SCAN+rVV10 gives Ti substituting for V in V2Cl3Br3 [P-62m] (25% Ti) a density of states within about 0.4 eV of the Fermi level of 0.376 states/eV per atom, a spin polarisation near the Fermi level of 98.51 %, a net spin moment of the cell of 7 μB and a largest spin moment on one atom of 2.136 μB.